Simulation summary

compound	symmetry	system	method	remark	result
WSn2	Fddd	-	PBEsol	doubtful: the average over energy may be far from the value at the Fermi level itself, and can even change the other way	density of states N(E) averaged over approximately E<sub>F</sub> ± 0.4 eV 0.452 states/eV per atom
Hf4NiAs	P4/mcc	-	HSE06	-	density of states N(E) averaged over approximately E<sub>F</sub> ± 0.4 eV 0.572 states/eV per atom
HfZr2Pd4As4	Pm	+1.5% uniaxial strain along [001]	HSE06	doubtful: the average over energy may be far from the value at the Fermi level itself, and can even change the other way	density of states N(E) averaged over approximately E<sub>F</sub> ± 0.4 eV 0.117 states/eV per atom
Hf<sub>4</sub>CB	I4<sub>1</sub>md, tetragonal	on the lattice of Hf4CN	MS0	-	density of states N(E) averaged over approximately E<sub>F</sub> ± 0.4 eV 0.702 states/eV per atom
Pu-Sn compound Pu<sub>3</sub>Sn	P4mm, tetragonal	+1.5% biaxial strain in the (100) plane	r²SCAN	-	density of states N(E) averaged over approximately E<sub>F</sub> ± 0.4 eV 1.808 states/eV per atom; largest local spin magnetic moment μ<sub>spin</sub> 5.459 Bohr magnetons; strain energy 1.496 meV/atom; average in-plane stress (tensile positive) 1.016 GPa
Ni-Au-Sn compound Ni<sub>7</sub>AuSn<sub>8</sub>	P-3m1, trigonal	-	vdW-DF	-	density of states N(E) averaged over approximately E<sub>F</sub> ± 0.4 eV 0.547 states/eV per atom
niobium tungsten molybdenum selenide (NbW<sub>2</sub>MoSe<sub>8</sub>)	Imm2, orthorhombic	-	r²SCAN+D3(BJ)	-	density of states N(E) averaged over approximately E<sub>F</sub> ± 0.4 eV 0.308 states/eV per atom
Zr-Au-In compound ZrAuIn	P-43m, cubic	-	r²SCAN	-	density of states N(E) averaged over approximately E<sub>F</sub> ± 0.4 eV 0.730 states/eV per atom; energy difference ΔE with respect to the F-43m ordered configuration 292.6 meV/atom
HfTi2Cu4Si4	Imm2	-1% biaxial strain in the (010) plane	PBEsol	-	density of states N(E) averaged over approximately E<sub>F</sub> ± 0.4 eV 0.512 states/eV per atom; strain energy 2.998 meV/atom; average in-plane stress (tensile positive) -2.989 GPa
Sc-Ru-Fe-Co compound Sc<sub>6</sub>Ru<sub>4</sub>FeCo	P4/mmm, tetragonal	-	optB88-vdW	-	density of states N(E) averaged over approximately E<sub>F</sub> ± 0.4 eV 0.838 states/eV per atom; spin polarization near E<sub>F</sub> -23.01 %; largest local spin magnetic moment μ<sub>spin</sub> 1.415 Bohr magnetons
Mn-Cu-Au compound Mn<sub>2</sub>CuAu<sub>3</sub>	Cmmm, orthorhombic	-	PBEsol	-	density of states N(E) averaged over approximately E<sub>F</sub> ± 0.4 eV 0.606 states/eV per atom; largest local spin magnetic moment μ<sub>spin</sub> 3.788 Bohr magnetons
ordered Sn<sub>0.5625</sub>Si<sub>0.4375</sub>	P3m1, trigonal	at 6 GPa	PBEsol	-	density of states N(E) averaged over approximately E<sub>F</sub> ± 0.4 eV 0.174 states/eV per atom
Pt6Mn5Fe	C2/m	on the lattice of Ni6Mn5Fe	PBEsol	doubtful	density of states N(E) averaged over approximately E<sub>F</sub> ± 0.4 eV 1.096 states/eV per atom; spin polarization near E<sub>F</sub> 3.80 %; largest local spin magnetic moment μ<sub>spin</sub> 0.963 Bohr magnetons
Ti3B2O	C2/m	-	HSE12s	-	density of states N(E) averaged over approximately E<sub>F</sub> ± 0.4 eV 0.186 states/eV per atom
Pd-Cu compound PdCu<sub>4</sub>	P4<sub>2</sub>/m, tetragonal	+2.4% biaxial strain in the (001) plane	r²SCAN+rVV10	-	density of states N(E) averaged over approximately E<sub>F</sub> ± 0.4 eV 0.291 states/eV per atom
Hf-Ni-Co compound Hf<sub>8</sub>NiCo<sub>3</sub>	P4/mmm, tetragonal	+0.75% biaxial strain in the (001) plane	r²SCAN	-	density of states N(E) averaged over approximately E<sub>F</sub> ± 0.4 eV 0.833 states/eV per atom; spin polarization near E<sub>F</sub> -6.10 %; largest local spin magnetic moment μ<sub>spin</sub> 1.506 Bohr magnetons; strain energy 1.394 meV/atom; average in-plane stress (tensile positive) 1.336 GPa
InNi4	Immm	spins ferromagnetic	mBEEF	-	density of states N(E) averaged over approximately E<sub>F</sub> ± 0.4 eV 0.739 states/eV per atom; spin polarization near E<sub>F</sub> -53.16 %; largest local spin magnetic moment μ<sub>spin</sub> 0.777 Bohr magnetons
Pt₂VNb	#123	-	HLE17	-	density of states N(E) averaged over approximately E<sub>F</sub> ± 0.4 eV 0.928 states/eV per atom
Ni5AuIn9	P31m	-	AM05	-	density of states N(E) averaged over approximately E<sub>F</sub> ± 0.4 eV 0.305 states/eV per atom
ordered ZrSe<sub>1.2</sub>Te<sub>0.8</sub>	P-3m1, trigonal	-	rev-vdW-DF2	-	density of states N(E) averaged over approximately E<sub>F</sub> ± 0.4 eV 0.278 states/eV per atom
niobium molybdenum selenide (NbMoSe<sub>4</sub>)	P-3m1, trigonal	-0.75% uniaxial strain along [11-20]	TM	-	density of states N(E) averaged over approximately E<sub>F</sub> ± 0.4 eV 0.393 states/eV per atom
Ta<sub>2</sub>Co<sub>2</sub>GeSi	Pmc2<sub>1</sub>, orthorhombic	-	vdW-DF2	-	density of states N(E) averaged over approximately E<sub>F</sub> ± 0.4 eV 0.585 states/eV per atom
BAl<sub>6</sub>P<sub>6</sub>Sb	R3m, rhombohedral	-	PBEsol	-	density of states N(E) averaged over approximately E<sub>F</sub> ± 0.4 eV 0.105 states/eV per atom
Cu<sub>3</sub>SbS<sub>4</sub>	Amm2, orthorhombic	Imm2 order	BLYP	doubtful: a label or description may not fit the structure that was computed	density of states N(E) averaged over approximately E<sub>F</sub> ± 0.4 eV 0.523 states/eV per atom
Mn-Ni-Cu compound MnNi<sub>8</sub>Cu<sub>2</sub>	C2/m, monoclinic	-	r²SCAN	-	density of states N(E) averaged over approximately E<sub>F</sub> ± 0.4 eV 0.876 states/eV per atom; spin polarization near E<sub>F</sub> -60.48 %; largest local spin magnetic moment μ<sub>spin</sub> 3.588 Bohr magnetons
yttrium nickel palladium arsenide (Y<sub>2</sub>NiPdAs<sub>2</sub>)	Pmc2<sub>1</sub>, orthorhombic	+1.6% uniaxial strain along [010], other dimensions held	TASK	-	density of states N(E) averaged over approximately E<sub>F</sub> ± 0.4 eV 0.291 states/eV per atom
Cu6Fe2SnS8	P-4m2	-	TM	not the ground state	density of states N(E) averaged over approximately E<sub>F</sub> ± 0.4 eV 0.426 states/eV per atom; spin polarization near E<sub>F</sub> 40.58 %; largest local spin magnetic moment μ<sub>spin</sub> 2.867 Bohr magnetons
niobium boride (Nb<sub>5</sub>B<sub>6</sub>)	Cmmm, orthorhombic	+0.5% uniaxial strain along [010]	mBEEF	-	density of states N(E) averaged over approximately E<sub>F</sub> ± 0.4 eV 0.280 states/eV per atom
palladium platinum silicide (PdPt<sub>3</sub>Si<sub>8</sub>)	Pm-3m, cubic	-	PBEsol+SOC	doubtful	density of states N(E) averaged over approximately E<sub>F</sub> ± 0.4 eV 0.332 states/eV per atom
Pb3Au2Zn2P4	P-3m1	+3.6% shear strain between [11-20] and [0001]	HSE06	-	density of states N(E) averaged over approximately E<sub>F</sub> ± 0.4 eV 0.145 states/eV per atom
Ta-Ru-Cu-Pt compound TaRuCu<sub>3</sub>Pt	R3m, rhombohedral	-	HISS	-	density of states N(E) averaged over approximately E<sub>F</sub> ± 0.4 eV 0.587 states/eV per atom
Zr12AlGaO2	R-3	-	WC	-	density of states N(E) averaged over approximately E<sub>F</sub> ± 0.4 eV 0.915 states/eV per atom